Formula  System  Theory  Remark  net areal density of Ru atoms added per cycle at 100 °C [atoms/nm²]
Ru thermal ALD on Ru(10-15) with Ru(Me-amd)2(CO)2 as the precursor and NH3 as the co-reactant  doses: 10 Pa for 2 s then 100 Pa for 10 s, with 5 s purges, Me-amd: N,N'-dimethylacetamidinate  a mean-field microkinetic model on RPBE//rev-vdW-DF2 (worse than guessing on published processes)  this model missed its lab check; every site acts as a step edge in the model; the precursor already loosens a ligand as it lands; the model has no sink for the precursor's carbon, so any that stays limits growth; no growth of Ru; that may be false, as this functional puts deposition too far uphill  0.060